Calculated properties

1. CrAlSi (space group Fdd2, no. 43): HSE calculated E_gap 0.00 eV
2. Ta₃Fe₂Ru (space group P4/mmm, no. 123): r²SCAN Fe local moment 1.79 μ_B